[ωB97M-V//PBE0-D3(BJ) in PySCF] gas-phase reaction TaBr5 + H2 → TaHBr4 + HBr (remark: not checked against measurements): enthalpy of activation at 298 K (one step, relative to separated reactants) = 105.1 kJ mol⁻¹
[r2SCAN-D4//PBE0-D3(BJ)] gas-phase reaction GeMe3(O2CH) → GeHMe3 + CO2 (remark: not checked against measurements): one-step activation enthalpy at 298 K = 176.8 kJ mol⁻¹
[CCSD(T)//PBE0-D3(BJ)] gas-phase reaction SnMe(NMe2)3 → SnHMe(NMe2)2 + MeN=CH2 (remark: not checked against measurements): one-step activation enthalpy at 298 K = 238.1 kJ mol⁻¹
[ωB97M-V//ωB97X-D3(BJ)] the gas-phase ligand exchange Si(CH3)3(N(CH3)2) + Si2H6 → SiH(CH3)2(N(CH3)2) + CH3SiH2SiH3 (remark: not checked against measurements): singlet TS enthalpy relative to isolated reactants (T = 298 K) = 273.7 kJ mol⁻¹
[r2SCAN-D4//PBE0-D3(BJ)] the gas-phase reaction Sn(iPr)Cl3 → SnHCl3 + propene (remark: not checked against measurements): one-step activation enthalpy at 298 K = 297.8 kJ mol⁻¹
[CCSD(T)//PBE0-D3(BJ)] the gas-phase reaction MoEt6 → MoHEt5 + C2H4 (remark: not checked against measurements): one-step activation enthalpy at 298 K = 84.2 kJ mol⁻¹
[PBE0-D3(BJ)] gas-phase reaction PH2(iBu) → PH + isobutane (remark: not checked against measurements; the products need a change of spin): one-step activation enthalpy at 298 K = 256.7 kJ mol⁻¹, one-step activation entropy at 298 K and 1 bar = 8 J/(mol K)
[ωB97M-V//PBE0-D3(BJ)] gas-phase reaction NbEt5 + NH3 → NbEt4(NH2) + C2H6 (remark: not checked against measurements; the barrier from the reactants' complex may be much higher): enthalpy of activation at 298 K (one step, relative to separated reactants) = 53.1 kJ mol⁻¹, ΔG‡ (298 K, 1 bar), one step, relative to separated reactants = 100 kJ mol⁻¹, ΔG‡ (500 K, 1 bar), one step, relative to separated reactants = 132 kJ mol⁻¹, ΔG‡ (700 K, 1 bar), one step, relative to separated reactants = 163 kJ mol⁻¹
[CCSD(T)//ωB97X-D3(BJ)] reaction of GeCl4 with CH3OH to form GeCl3OCH3 and HCl in the gas phase (remark: the same calculation in ωB97M-V missed its lab check on activation energies; its basis overbinds saddles with such heavy atoms, so the barrier is probably too low): singlet TS enthalpy relative to isolated reactants (T = 298 K) = 70.3 kJ mol⁻¹
[r2SCAN-D4//ωB97X-D3(BJ)] the gas-phase abstraction PtCl2(CO)2 + SiH3 → PtCl(CO)2 + SiH3Cl (remark: the same calculation in ωB97M-V missed its lab check on activation energies; strong spin-orbit coupling is left out): activation enthalpy at 298 K relative to the separated reactants on the doublet surface = -49.2 kJ mol⁻¹
[PBE0-D3(BJ)//ωB97X-D3(BJ)] addition channel of the gas-phase MoO2Br2 + SiH4 reaction leading to MoO(SiH3)(OH)Br2 (remark: not checked against measurements): singlet TS enthalpy relative to isolated reactants (T = 298 K) = 155.3 kJ mol⁻¹
[ωB97M(2)//PBE0-D3(BJ)] gas-phase reaction AlMe2(nBu) → AlHMe2 + C4H8, C4H8: 1-butene (remark: the same calculation in ωB97M-V missed its lab check): one-step activation enthalpy at 298 K = 122.4 kJ mol⁻¹
[r2SCAN-D4//PBE0-D3(BJ)] gas-phase reaction AlMeCl2 + HF → AlFCl2 + CH4 (remark: not checked against measurements; the reactants first form a complex; the barrier from the reactants' complex may be much higher): enthalpy of activation at 298 K (one step, relative to separated reactants) = -34.3 kJ mol⁻¹
[CCSD(T)//PBE0-D3(BJ)] gas-phase reaction Ir(EtCp)(chd) + NH3 → Ir(NH2)(chd) + EtCpH, chd: 1,3-cyclohexadiene (remark: not checked against measurements; the saddle lies below the separated products; the barrier from the reactants' complex may be much higher): enthalpy of activation at 298 K (one step, relative to separated reactants) = 168.3 kJ mol⁻¹
[ωB97M(2)//PBE0-D3(BJ)] gas-phase reaction VCp2 + H2O → VCp(OH) + CpH (remark: not checked against measurements; the saddle lies below the separated products; the barrier from the reactants' complex may be much higher): enthalpy of activation at 298 K (one step, relative to separated reactants) = 120.4 kJ mol⁻¹
[ωB97M-V//PBE0-D3(BJ)] gas-phase reaction Hf(NMe2)4 → HfH(NMe2)3 + MeN=CH2 (remark: not checked against measurements; the saddle lies below the separated products): one-step activation enthalpy at 298 K = 171.1 kJ mol⁻¹, Δ‡G (one step, 298 K, 1 bar) = 177 kJ mol⁻¹, Δ‡G (one step, 500 K, 1 bar) = 179 kJ mol⁻¹, Δ‡G (one step, 700 K, 1 bar) = 180 kJ mol⁻¹
[ωB97M-V//PBE0-D3(BJ)] gas-phase reaction SiMe3Cl + NH3 → SiMe2Cl(NH2) + CH4 (remark: not checked against measurements; the barrier from the reactants' complex may be much higher): enthalpy of activation at 298 K (one step, relative to separated reactants) = 225.4 kJ mol⁻¹, ΔG‡ (298 K, 1 bar), one step, relative to separated reactants = 269 kJ mol⁻¹, ΔG‡ (500 K, 1 bar), one step, relative to separated reactants = 299 kJ mol⁻¹, ΔG‡ (700 K, 1 bar), one step, relative to separated reactants = 330 kJ mol⁻¹
[PW6B95-D3(BJ)//ωB97X-D3(BJ)] the gas-phase addition Ta((CH3)3CN)(N(CH3)2)3 + CH3OH → Ta((CH3)3CNH)(N(CH3)2)3(CH3O) (remark: not checked against measurements): singlet TS enthalpy relative to isolated reactants (T = 298 K) = 8.3 kJ mol⁻¹
[PBE0-D3(BJ)//ωB97X-D3(BJ)] the gas-phase oxidative addition Ir(Me-amd)(CO)2 + NH3 → IrH(Me-amd)(NH2)(CO)2, Me-amd: N,N'-dimethylacetamidinate (remark: the same calculation in ωB97M-V missed its lab check on activation energies): singlet TS enthalpy relative to isolated reactants (T = 298 K) = 142.1 kJ mol⁻¹
[ωB97M-V//ωB97X-D3(BJ)] gas-phase oxidative insertion of Rh(cod)(acac) into SiH2Cl2 to form RhH(SiHCl2)(cod)(acac), acac: acetylacetonate, cod: 1,5-cyclooctadiene (remark: this method missed its lab check on activation energies): singlet TS enthalpy relative to isolated reactants (T = 298 K) = 5.7 kJ mol⁻¹
[ωB97M(2)//PBE0-D3(BJ)] gas-phase reaction Ga(iPr)3 + NH3 → Ga(iPr)2(NH2) + C3H8 (remark: not checked against measurements; the barrier from the reactants' complex may be much higher): enthalpy of activation at 298 K (one step, relative to separated reactants) = 61.8 kJ mol⁻¹
[ωB97M-V//ωB97X-D3(BJ)] reaction of SiHCl3 with N2H4 to form SiCl3NHNH2 and H2 in the gas phase (remark: this method missed its lab check on activation energies): singlet TS enthalpy relative to isolated reactants (T = 298 K) = 134.2 kJ mol⁻¹
[PW6B95-D3(BJ)//ωB97X-D3(BJ)] gas-phase abstraction pathway from AlH(CH3)2 + Cl to AlH(CH2)(CH3) + HCl (remark: the same calculation in ωB97M-V missed its lab check on activation energies; the saddle lies below the separated products): activation enthalpy at 298 K relative to the separated reactants on the doublet surface = -42.6 kJ mol⁻¹
[r2SCAN-D4//PBE0-D3(BJ)] gas-phase reaction ZnH2 + HF → ZnHF + H2 (remark: not checked against measurements; the barrier from the reactants' complex may be much higher): enthalpy of activation at 298 K (one step, relative to separated reactants) = 12.4 kJ mol⁻¹
[r2SCAN-D4//PBE0-D3(BJ)] the gas-phase reaction MoO2(acac)2 → MoO2(CH3C(O)CHC(CH2)O) + Hacac, Hacac: acetylacetone (enol), acac: acetylacetonate (remark: the same calculation in ωB97M-V missed its lab check on main-group barriers; the saddle lies below the separated products): ΔH‡(298 K), single step = 157.9 kJ mol⁻¹
[PW6B95-D3(BJ)//ωB97X-D3(BJ)] gas-phase reaction HfCpCl3 + cyclo[NHSiH2NHSiH2] → Hf(NHSiH2NHSiH2(cyclo[CHCHCHCHCH]))Cl3, second reactant: a molecular model of a silazane ring of two Si; surface modeled: silicon nitride (remark: not checked against measurements; another of the model's groups binds in the highest saddle, which may lie too low; a structure keeps a stray imaginary mode): singlet TS enthalpy relative to isolated reactants (T = 298 K) = 70.8 kJ mol⁻¹
[r2SCAN-D4//ωB97X-D3(BJ)] gas-phase ligand exchange Cu(acac)2 + SiH3N(CH3)2 → Cu(N(CH3)2)(acac) + SiH3OC(CH3)(CHC(CH3)(O)), acac: acetylacetonate (remark: not checked against measurements; the saddle lies below the separated products): activation enthalpy at 298 K relative to the separated reactants on the doublet surface = 62.0 kJ mol⁻¹
[ωB97M(2)//PBE0-D3(BJ)] gas-phase reaction TiCp2Me2 + SiH4 → TiCp2HMe + SiH3Me (remark: not checked against measurements): enthalpy of activation at 298 K (one step, relative to separated reactants) = 107.8 kJ mol⁻¹
[PBE0-D3(BJ)] gas-phase reaction SiH3(NHtBu) → SiH3(NH2) + Me2C=CH2 (remark: not checked against measurements): one-step activation enthalpy at 298 K = 281.9 kJ mol⁻¹, one-step activation entropy at 298 K and 1 bar = 11 J/(mol K)
[CCSD(T)//ωB97X-D3(BJ)] gas-phase abstraction pathway from GeCl4 + H to GeCl3 + HCl (remark: the same calculation in ωB97M-V missed its lab check on activation energies; its basis overbinds saddles with such heavy atoms, so the barrier is probably too low): activation enthalpy at 298 K relative to the separated reactants on the doublet surface = 47.2 kJ mol⁻¹
[ωB97M-V//ωB97X-D3(BJ)] gas-phase protolysis WH2Cp2 + HCl → WHCp2Cl + H2 (remark: this method missed its lab check on activation energies): singlet TS enthalpy relative to isolated reactants (T = 298 K) = 113.4 kJ mol⁻¹
[CCSD(T)//PBE0-D3(BJ)] gas-phase reaction AlCl2(NHMe) → AlHCl2 + HN=CH2 (remark: not checked against measurements; the saddle lies below the separated products): one-step activation enthalpy at 298 K = 171.1 kJ mol⁻¹